a mean-field microkinetic model on r²SCAN+rVV10//rev-vdW-DF2 (worse than guessing on published processes) predicts that thermal ALD of Pt on Pt(111) from Pt(CH3)3Cp, then HI, then H2 (doses: 10 Pa for 2 s then 100 Pa for 10 s then 100 Pa for 10 s, with 5 s purges) (remark: this model missed its lab check; the precursor already loosens a ligand as it lands; the model has no sink for the precursor's carbon, so any that stays limits growth; no growth of Pt; that may be false, as this functional puts deposition too far uphill; not yet steady) has a net number of Pt atoms deposited per unit area per cycle at 200 °C of 0.067 atoms/nm².